Ge(100)-(2×1), with one OH and one H on each dimer, and every OH on the same side of the row, Br atom (no bond to the surface; accepting 2 H bonds from O) of reacted HBr (split into Br (with no bond to the surface) and H (on O)), coverage 0.78 per nm²; r²SCAN ΔSCF on r²SCAN+rVV10 geometries (remark: not checked against measurements; other products may be lower); Br 3d5/2 binding energy minus that of Br bonded to H in gaseous HBr: -4.95 eV; initial-state term of ΔEB(Br 3d5/2) relative to Br attached to H in HBr gas: -1.99 eV; final-state component ΔE_final of the Br 3d5/2 shift from Br bonded to H in HBr gas: -2.96 eV
distorted cubic TaN(100) without adsorbates, Br atom (bonded to Ta of the surface; one of 2 alike) of reacted Br2 (split into 2 × Br (on Ta)), at a coverage of 0.65/nm²; RPBE ΔSCF on r²SCAN+rVV10 geometries (remark: not checked against measurements; the thin slab distorts; the surface is metastable, as it has a lower form; the slab is probably too thin, so it may be 0.4 eV off; other products may be lower); Br 3d5/2 XPS BE shift (ref. Br bonded to Br in Br2 gas, adsorbate-free surface WF added): -5.44 eV
bare W(110), Br atom (bonded to 3 W of the surface; one of 2 alike) of reacted TiBr4 (split into Br2Ti (on W) and 2 × Br (on W)), coverage 0.88 per nm²; r²SCAN ΔSCF on r²SCAN+rVV10 geometries (remark: not checked against measurements; other products may be lower); BE(Br 3d5/2) + Φ(adsorbate-free surface) − BE(Br 3d5/2, Br bonded to Ti in TiBr4 gas): -1.20 eV; Br 3d5/2 BE shift, initial-state part (adsorbate-free surface WF added, reference: Br bonded to Ti in gas-phase TiBr4): 1.35 eV; electronic relaxation part of the work-function-corrected bromine 3d5/2 XPS shift vs. Br attached to Ti in TiBr4 vapour (Φ of the adsorbate-free surface added): -2.55 eV
clean Cu(111), Br atom (in BrH2Si; bonded to Si, and to Cu of the surface) of reacted SiH2Br2 (split into BrH2Si (on Cu) and Br (on Cu)), at a coverage of 1.14/nm²; PBEsol ΔSCF on r²SCAN+rVV10 geometries (remark: not checked against measurements; other products may be lower); BE(Br 3d5/2) + Φ(adsorbate-free surface) − BE(Br 3d5/2, Br bonded to Si in SiH2Br2 gas): -2.44 eV
gaseous dibromosilane (SiH2Br2), Br atom (bonded to Si; one of 2 alike), single molecule in vacuum; all-electron r²SCAN ΔSCF on r²SCAN+rVV10 geometries; Br 3d5/2 binding energy minus that of Br bonded to H in gaseous HBr: -0.87 eV